Simulation summary

Task: estimate the r²SCAN result for an O atom (neighbours Ga at 1.81 Å (which has 4 O), Ga at 1.89 Å (6 O), In at 2.22 Å (6 O); 2.7 Å from the defect) at interstitial H (charge -1; as H on metal; nearest metals Zn at 1.6 Å, Ga at 2.0 Å, Zn at 2.2 Å, Zn at 2.8 Å and Ga at 2.9 Å) in amorphous InGaZnO₄ generated with a cooling rate of 3 K/ps (remark: such values missed their lab check; a learned potential made the glass; usually not the lowest form at this charge).
Answer: quadrupole coupling C_Q of ¹⁷O 5.61 MHz and field-gradient asymmetry η 0.87

Q: What does LAK on r2SCAN geometries give for an O atom (bonded to 2 Ga and 1 Zn at 1.84 to 1.99 Å) in amorphous oxide with a metal composition of In:Ga:Zn = 4:2:3 (defect-free, melt-quenched sample 3) (remark: such values missed their lab check; a learned potential made the glass)?
A: The quadrupole coupling C_Q of ¹⁷O is 4.89 MHz.

Task: estimate the HSE06 on r2SCAN geometries result for an O atom (of a hydroxyl; neighbours Ga at 1.92 Å (which has 5 O), In at 2.29 Å (6 O), In at 2.43 Å (5 O); H at 1.004 Å; 1.0 Å from the defect) at interstitial H (charge -1; as a hydroxyl; nearest metals Ga at 2.4 Å, Zn at 2.6 Å, Zn at 2.6 Å, In at 2.8 Å and Ga at 2.9 Å) in amorphous oxide with a metal composition of In:Ga:Zn = 2:2:1 (remark: such values missed their lab check; a learned potential made the glass; it may ionize in a larger cell; metals trap two of the electrons, and in HSE06 such forms are almost never as stable as charge +1; the sign means little, as η is near 1).
Answer: quadrupole coupling C_Q of ¹⁷O -4.05 MHz and field-gradient asymmetry η 0.97

Task: estimate the LAK on r2SCAN geometries result for an O atom (bonded to 1 In and 3 Zn; 3.93 Å from the defect) at an O vacancy (charge 0; the missing O was bonded to 2 In and 2 Zn; nearest metals In at 1.4 Å, Zn at 2.2 Å, Zn at 2.6 Å, Zn at 2.6 Å and In at 2.7 Å) in amorphous oxide with a metal composition of In:Ga:Zn = 5:1:6 (remark: such values missed their lab check; a learned potential made the glass).
Answer: quadrupole coupling C_Q of ¹⁷O 2.20 MHz

Task: estimate the r²SCAN result for an O atom (bonded to 3 In and 1 Zn; 2.61 Å from the defect) at an O vacancy (charge +2; the missing O was bonded to 3 In and 1 Ga; nearest metals In at 2.3 Å, In at 2.3 Å, Ga at 2.5 Å, In at 2.6 Å and In at 3.4 Å) in amorphous oxide with a metal composition of In:Ga:Zn = 5:1:3 (remark: such values missed their lab check; a learned potential made the glass).
Answer: quadrupole coupling C_Q of ¹⁷O 3.36 MHz and field-gradient asymmetry η 0.69

Q: What does HSE06 on r2SCAN geometries give for an O atom (neighbours Zn at 1.88 Å (which has 4 O), Zn at 1.94 Å (3 O), In at 2.11 Å (5 O), Zn at 2.41 Å (5 O); 3.21 Å from the defect) at an O vacancy (charge 0; the missing O was bonded to 1 Ga and 3 Zn; nearest metals Zn at 1.5 Å, Zn at 1.6 Å, Zn at 1.9 Å, Ga at 2.6 Å and Zn at 3.1 Å) in amorphous oxide with a metal composition of In:Ga:Zn = 1:3:6 (remark: such values missed their lab check; a learned potential made the glass; includes a lasting rearrangement of the glass)?
A: The quadrupole coupling C_Q of ¹⁷O is 4.37 MHz and the field-gradient asymmetry η is 0.51.

Task: estimate the HSE06 on r2SCAN geometries result for an O atom (bonded to 2 In and 1 Ga; 3.08 Å from the defect) at an O vacancy holding one H (charge +1; as H on metal; the missing O was bonded to 2 In and 1 Ga; nearest metals Ga at 1.6 Å, In at 2.2 Å, In at 2.6 Å, In at 3.2 Å and In at 3.6 Å) in amorphous oxide with a metal composition of In:Ga:Zn = 3:1:1 (remark: such values missed their lab check; a learned potential made the glass).
Answer: quadrupole coupling C_Q of ¹⁷O 5.75 MHz

Task: estimate the LAK on r2SCAN geometries result for an O atom (bonded to 4 In at 2.11 to 2.29 Å) in amorphous indium gallium oxide with an atomic In:Ga ratio of 1:2 (defect-free, melt-quenched sample 2) (remark: such values missed their lab check; a learned potential made the glass).
Answer: quadrupole coupling C_Q of ¹⁷O 2.39 MHz

Q: What does r²SCAN give for an O atom (bonded to 2 In and 2 Ga at 1.89 to 2.40 Å) in amorphous oxide with a metal composition of In:Ga:Zn = 2:1:1 (defect-free, melt-quenched sample 1) (remark: such values missed their lab check; a learned potential made the glass)?
A: The quadrupole coupling C_Q of ¹⁷O is 3.60 MHz and the field-gradient asymmetry η is 0.59.

Task: estimate the r²SCAN result for an O atom (bonded to 3 In and 1 Ga at 1.85 to 2.42 Å) in amorphous oxide with a metal composition of In:Ga:Zn = 10:1:1 (defect-free, melt-quenched sample 4) (remark: such values missed their lab check; a learned potential made the glass).
Answer: quadrupole coupling C_Q of ¹⁷O -2.36 MHz and field-gradient asymmetry η 0.70

Task: estimate the LAK on r2SCAN geometries result for an O atom (bonded to 3 Ga; 3.37 Å from the defect) at an O vacancy holding two H (charge 0; as two H on metals; the missing O was bonded to 3 In; nearest metals In at 2.1 Å, In at 2.1 Å, In at 2.1 Å, Ga at 3.2 Å and Zn at 3.7 Å) in amorphous In-Ga-Zn oxide (In:Ga:Zn = 1:2:1) (remark: such values missed their lab check; a learned potential made the glass).
Answer: quadrupole coupling C_Q of ¹⁷O 4.75 MHz

Task: estimate the r²SCAN result for an O atom (bonded to 2 In, 1 Ga and 1 Zn; to 2 In and 1 Ga without the defect; 4.00 Å from the defect) at interstitial H (charge -1; as H on metal; nearest metals In at 1.8 Å, In at 2.1 Å, Zn at 2.6 Å, Ga at 3.1 Å and In at 3.2 Å) in amorphous In-Ga-Zn oxide (In:Ga:Zn = 3:1:2) (remark: such values missed their lab check; a learned potential made the glass; usually not the lowest form at this charge).
Answer: quadrupole coupling C_Q of ¹⁷O 4.45 MHz and field-gradient asymmetry η 0.48

Task: estimate the LAK on r2SCAN geometries result for an O atom (bonded to 2 In and 2 Zn; 3.24 Å from the defect) at an O vacancy (charge 0; the missing O was bonded to 2 In and 2 Zn; nearest metals Zn at 1.5 Å, In at 1.9 Å, In at 2.4 Å, Zn at 2.6 Å and Zn at 3.0 Å) in amorphous indium zinc oxide with an atomic In:Zn ratio of 1:3 (remark: such values missed their lab check; a learned potential made the glass; it may ionize in a larger cell; includes a lasting rearrangement of the glass).
Answer: quadrupole coupling C_Q of ¹⁷O 1.06 MHz

Task: estimate the HSE06 on r2SCAN geometries result for an O atom (bonded to 3 Ga at 1.86 to 1.89 Å) in amorphous indium gallium oxide with an atomic In:Ga ratio of 1:5 (defect-free, melt-quenched sample 2) (remark: such values missed their lab check; a learned potential made the glass).
Answer: quadrupole coupling C_Q of ¹⁷O 5.16 MHz

Task: estimate the r2SCAN with semicore states result for an O atom (bonded to 2 In and 2 Zn at 2.03 to 2.17 Å) in amorphous In-Zn oxide (In:Zn = 2:1) (defect-free, quenched sample 2) (remark: such values missed their lab check; a learned potential made the glass).
Answer: quadrupole coupling C_Q of ¹⁷O -3.36 MHz

Task: estimate the LAK on r2SCAN geometries result for an O atom (bonded to 3 Ga; 2.56 Å from the defect) at an O vacancy holding one H (charge +1; as H on metal; the missing O was bonded to 3 Ga; nearest metals Ga at 1.7 Å, Ga at 1.9 Å, Ga at 2.1 Å, Ga at 3.3 Å and Ga at 3.4 Å) in Ga₂O₃ (amorphous) (remark: such values missed their lab check; a learned potential made the glass).
Answer: quadrupole coupling C_Q of ¹⁷O 5.31 MHz

Task: estimate the HSE06 on r2SCAN geometries result for an O atom (bonded to 3 In and 1 Zn; 3.46 Å from the defect) at interstitial H (charge -1; as H on metal; nearest metals In at 1.7 Å, In at 1.9 Å, In at 2.7 Å, In at 2.8 Å and In at 3.4 Å) in amorphous indium zinc oxide with an atomic In:Zn ratio of 1:1 (remark: such values missed their lab check; a learned potential made the glass; usually not the lowest form at this charge).
Answer: quadrupole coupling C_Q of ¹⁷O -1.33 MHz

Q: What does r²SCAN give for an O atom (bonded to 1 In and 2 Ga; 2.74 Å from the defect) at interstitial H (charge -1; as a hydroxyl; nearest metals In at 2.6 Å, Ga at 2.8 Å, Ga at 2.8 Å, In at 2.9 Å and Ga at 3.0 Å) in amorphous indium gallium oxide with an atomic In:Ga ratio of 3:1 (remark: such values missed their lab check; a learned potential made the glass; it may ionize in a larger cell; metals trap two of the electrons, and in HSE06 such forms are almost never as stable as charge +1)?
A: The quadrupole coupling C_Q of ¹⁷O is -3.84 MHz and the field-gradient asymmetry η is 0.78.

Task: estimate the HSE06 on r2SCAN geometries result for an O atom (bonded to 4 Zn; to 5 Zn without the defect; 2.54 Å from the defect) at an O vacancy holding one H (charge +1; as H on metal; the missing O was bonded to 4 Zn; nearest metals Zn at 2.0 Å, Zn at 2.1 Å, Zn at 2.2 Å, Zn at 2.6 Å and Zn at 3.6 Å) in amorphous indium zinc oxide with an atomic In:Zn ratio of 1:5 (remark: such values missed their lab check; a learned potential made the glass; includes a lasting rearrangement of the glass).
Answer: quadrupole coupling C_Q of ¹⁷O 6.20 MHz

Task: estimate the r²SCAN result for an O atom (bonded to 1 Ga and 3 Zn; 3.34 Å from the defect) at an O vacancy (charge 0; the missing O was bonded to 3 Ga; nearest metals Ga at 1.5 Å, Ga at 1.7 Å, Ga at 2.3 Å, Ga at 3.1 Å and Zn at 3.1 Å) in amorphous In-Ga-Zn oxide (In:Ga:Zn = 1:4:1) (remark: such values missed their lab check; a learned potential made the glass; the sign means little, as η is near 1).
Answer: quadrupole coupling C_Q of ¹⁷O -2.97 MHz and field-gradient asymmetry η 0.98

Q: What does LAK on r2SCAN geometries give for an O atom (bonded to 2 In and 2 Zn; 3.63 Å from the defect) at interstitial H (charge +1; as a hydroxyl; nearest metals Zn at 2.4 Å, In at 2.5 Å, In at 2.6 Å, In at 2.7 Å and In at 2.7 Å) in amorphous oxide with a metal composition of In:Ga:Zn = 4:1:1 (remark: such values missed their lab check; a learned potential made the glass)?
A: The quadrupole coupling C_Q of ¹⁷O is 1.97 MHz.

Q: What does r²SCAN give for an O atom (bonded to 1 Ga and 3 Zn; 2.61 Å from the defect) at an O vacancy holding one H (charge +1; as H on metal; the missing O was bonded to 1 Ga and 3 Zn; nearest metals Ga at 1.8 Å, Zn at 1.9 Å, Zn at 2.4 Å, Zn at 3.0 Å and Zn at 3.2 Å) in amorphous gallium zinc oxide with an atomic Ga:Zn ratio of 1:2 (remark: such values missed their lab check; a learned potential made the glass)?
A: The quadrupole coupling C_Q of ¹⁷O is -2.34 MHz and the field-gradient asymmetry η is 0.40.

Task: estimate the r²SCAN result for an O atom (bonded to 2 Ga and 1 Zn; 3.10 Å from the defect) at an O vacancy holding one H (charge +1; as H on metal; the missing O was bonded to 2 Ga and 1 Zn; nearest metals Ga at 2.0 Å, Ga at 2.0 Å, Zn at 2.9 Å, Ga at 3.2 Å and Ga at 3.3 Å) in amorphous oxide with a metal composition of In:Ga:Zn = 1:3:2 (remark: such values missed their lab check; a learned potential made the glass).
Answer: quadrupole coupling C_Q of ¹⁷O 5.36 MHz and field-gradient asymmetry η 0.63